[RPBE on r2SCAN geometries] CuAl2 (I4/mcm, #140), Ga atom occupying a Cu lattice site (remark: not checked against measurements): solution energy (against bulk Ga and bulk Cu) = 0.68 eV
[r2SCAN on r2SCAN+rVV10 geometries] p-OSG (SiCOH) with 2 CH3 per 3 Si (cell composition Si27C18O45H54), one NH3 molecule, most stable site in a single supercell, center 2.56 Å from the nearest unperturbed host atom, shortest guest–host distance d(H–O) = 2.30 Å (remark: not checked against measurements; the glass is a bond-switching model): solution energy (from the free gas, negative if bound) = -0.22 eV
[PBEsol on r2SCAN geometries] Ti2N (P42/mnm), Ru on Ti's site, rich limits set by the pure elements or spontaneous vacancies, ignoring other compounds (remark: not checked against measurements): solution energy (Ti-rich, Ru from bulk Ru) = 1.94 eV, solution energy (N-rich, Ru from bulk Ru) = -0.27 eV
[PBEsol on r2SCAN geometries] interstitial Ca atom in amorphous SiOC with 9% C and no H, net charge +2, Fermi energy at midgap, cell average over ground-state sites (remark: not checked against measurements; the glass is a bond-switching model): solution energy (against bulk Ca) = -1.99 eV, solution energy (against a free Ca atom) = -4.09 eV
[r2SCAN on r2SCAN+rVV10 geometries] densified amorphous SiO2, one CO2 molecule, at one cell's lowest site, centred 3.02 Å from the nearest atom of the undisturbed glass, closest contact O to O 2.68 Å (remark: not checked against measurements; the glass is a bond-switching model): solution energy (from the free gas, negative if bound) = 0.06 eV
[RPBE on r2SCAN geometries] Al3Sc (Pm-3m), Ag on Sc's site (remark: not checked against measurements): solution energy (against bulk Ag and bulk Sc) = 2.60 eV
[PBEsol on r2SCAN geometries] Sb_i in amorphous Si3N4, net charge -1, Fermi energy at midgap, cell average over ground-state sites (remark: not checked against measurements; a learned potential made the glass; the guest binds to a flaw of the glass in some cells): solution energy (against bulk Sb) = 3.31 eV, solution energy (against a free Sb atom) = 0.21 eV
[r2SCAN+rVV10 on r2SCAN geometries] interstitial Zn in densified vitreous SiO2, net charge +2, Fermi energy at midgap, cell average over ground-state sites (remark: not checked against measurements; the glass is a bond-switching model): solution energy (against bulk Zn) = 2.28 eV, solution energy (against a free Zn atom) = 0.60 eV